Al5GaBa5 (P-6m2) by r2SCAN meta-GGA => EFG Vzz (Ga) -2.70 ×10²¹ V/m², η of the EFG at Ga 0.00, magnitude of the Ga quadrupole coupling constant 11.1 MHz, highest NQR transition frequency for Ga 5.57 MHz
WNi2Pt (Pnma) by r2SCAN meta-GGA => imaginary part of the dielectric constant due to interband transitions at 0.5 eV 35, imaginary part of the dielectric constant due to interband transitions at 0.75 eV 32, imaginary part of the dielectric constant due to interband transitions at 1 eV 40, imaginary part of the dielectric constant due to interband transitions at 1.25 eV 41, imaginary part of the dielectric constant due to interband transitions at 1.5 eV 33, imaginary part of the dielectric constant due to interband transitions at 2 eV 40
Cs2La2HfS6 (C2/m) by r2SCAN+rVV10 => Bader partial charge averaged over Cs sites 0.82 e, Bader partial charge averaged over La sites 1.92 e, Bader partial charge averaged over Hf sites 2.28 e, Bader partial charge averaged over S sites -1.29 e
Pt4Ba3As4 (Immm) by r2SCAN meta-GGA => imaginary part of the dielectric constant due to interband transitions at 3 eV 7.9, imaginary part of the dielectric constant due to interband transitions at 5 eV 6.8
K3NaPu2O6 (C2/m) by r2SCAN meta-GGA => atomic volume 16 Å^3/atom
HfGa5La3O14 (P321) by r2SCAN meta-GGA => me* (DOS) 0.44 m0, effective density of states for electrons at T = 300 K 7.3e+18 cm⁻³, energy distance from the lowest conduction band to the next 0.87 eV, hole effective mass mh* 4.1 m0, effective hole mass for density of states calculations 8.9 m0, effective valence band density of states (300 K) 6.7e+20 cm⁻³
Bi2TeSe2 (Immm) by r2SCAN+rVV10 => minimum bismuth–selenium bond distance d_min 2.93 angstrom, minimum bismuth–tellurium bond distance d_min 3.10 angstrom
Y2Mg3Al2 (Cmmm) by r2SCAN meta-GGA (remark: elastically unstable) => elastic constant C44 -17.6 GPa, elastic constant C55 54.4 GPa, elastic constant C66 32.4 GPa
AlZnAu2Sr (I-4m2) by r2SCAN meta-GGA => minimum gold–aluminum bond distance d_min 2.60 angstrom, minimum gold–zinc bond distance d_min 2.60 angstrom, minimum strontium–gold bond distance d_min 3.38 angstrom
VMoRhPt (Pmmm) by r2SCAN meta-GGA => modulus of elasticity in shear 151 GPa, Young's modulus of elasticity 384 GPa, Poisson's ratio 0.27, crystal density 13 g/cc, incompressibility K 277 GPa, universal anisotropic index 0.85
NiSbF (Pmmn) by r2SCAN meta-GGA => net spin moment 0.1 μB/atom
Al2GaPt2NiHf3 (Amm2) by r2SCAN meta-GGA => magnitude of the Ga quadrupole coupling constant 9.23 MHz, highest NQR transition frequency for Ga 4.73 MHz, EFG Vzz (Al) -0.77 ×10²¹ V/m², η of the EFG at Al 0.54, magnitude of the Al quadrupole coupling constant 2.73 MHz, highest NQR transition frequency for Al 0.781 MHz
FeBPO6H2 (P3_221) by r2SCAN+U => effective valence band density of states (300 K) 9.2e+20 cm⁻³, spacing between the uppermost valence band and the next one of like spin 0.00 eV, absolute VBM↑–VBM↓ separation 1.30 eV
Ni4La3Si4 (Immm) by r2SCAN meta-GGA => C_abs/V of a small sphere in water (400–700 nm) 19 μm²/μm³, C_abs/V of a small sphere in water (700–1350 nm) 7.6 μm²/μm³
Cs3Cu2Cl7 (Ccce) by r2SCAN+rVV10 => formation energy per atom -1.6 eV/atom
PtRuNiV (Pmmm) by r2SCAN meta-GGA => net spin moment 0.2 μB/atom
Ga9In2Ag (P4/mmm) by r2SCAN meta-GGA (remark: elastically unstable) => crystal density 6.78 g/cc
Al2CuFe (P4/mmm) by r2SCAN meta-GGA => imaginary part of the dielectric constant due to interband transitions at 3 eV 14, imaginary part of the dielectric constant due to interband transitions at 5 eV 12
La6CS5 (C2/m) by r2SCAN meta-GGA => elastic constant C11 143 GPa, elastic constant C12 46.5 GPa, elastic constant C13 63.2 GPa, elastic constant C22 143 GPa, elastic constant C23 62.8 GPa, elastic constant C33 124 GPa
Na2LiP3O9·4H2O (P-1) by r2SCAN meta-GGA => incompressibility 31 GPa
AlCu3Pd12 (P4/mmm) by r2SCAN meta-GGA => imaginary part of the dielectric constant due to interband transitions at 3 eV 9.6, imaginary part of the dielectric constant due to interband transitions at 5 eV 5.8
La5Co2Ge (I4/mcm) by r2SCAN meta-GGA => elastic constant C11 66.2 GPa, elastic constant C12 38.4 GPa, elastic constant C13 34.1 GPa, elastic constant C33 68.5 GPa, elastic constant C44 7.5 GPa, elastic constant C66 16.2 GPa
Ni2LaCa3 (C2/m) by r2SCAN+rVV10 => net spin moment 0.0 μB/atom
CsSi3As3 (Pbam) by r2SCAN+rVV10 => hole effective mass along [001] 2.2 m0, m*h,b 3.1 m0, a-axis hole effective mass 3.7 m0